Within HSE06 hybrid DFT, a tantalum dopant on a hafnium site complexed with a lanthanum dopant on a hafnium site in HfZrO$_{4}$ (#7) (polar orthorhombic phase, Hf and Zr in alternate (001) planes, charge +1, spin 1/2, about C1 symmetry, nucleus: Zr with 7 O at 2.03 to 2.29 Å, 4.03 Å from the atom with the most spin) (remark: a lower, rearranged state exists) is found to have a quadrupole coupling eQVzz/h of ⁹¹Zr of 24.3 MHz, a field-gradient asymmetry η of 0.50, a net spin on the atom (in its Voronoi cell) of 0.008 electrons, a net s spin on the atom (in its PAW sphere) of 0.002 electrons, a net p spin on the atom (in its PAW sphere) of 0.003 electrons and a net d spin on the atom (in its PAW sphere) of 0.002 electrons.
Within r2SCAN on HSE06 geometries, a missing oxygen atom complexed with an yttrium dopant on a zirconium site in baddeleyite (ZrO$_{2}$) (charge 0, spin 1/2, on the O site with 3 Zr at a mean 2.09 Å, about C1 symmetry, nucleus: Zr with 6 O at 2.05 to 2.27 Å, 3.49 Å from the atom with the most spin) (remark: not checked against measurements) is found to have a quadrupole coupling eQVzz/h of ⁹¹Zr of -45.6 MHz.